## 4H hexagonal elemental silver
r²SCAN with spin–orbit coupling results
remark: not checked against measurements
AFS (sum of spin-up and spin-down): 35.5 Å⁻²
Fermi velocity averaged over the Fermi surface: 14.7 ×10⁵ m/s
N(EF): 0.266 states/(eV atom)

## Heusler Ni₂HfAl (Fm-3m, #225)
PBEsol results
remark: not checked against measurements
AFS (sum of spin-up and spin-down): 32.9 Å⁻²
Fermi velocity averaged over the Fermi surface: 4.27 ×10⁵ m/s
N(EF): 0.695 states/(eV atom)